Q: What does SevenNet-0 (machine-learned potential) give for tetragonal WRu<sub>2</sub>Ir (space group P4/mmm)?
A: The volume is 15 Å³ per atom.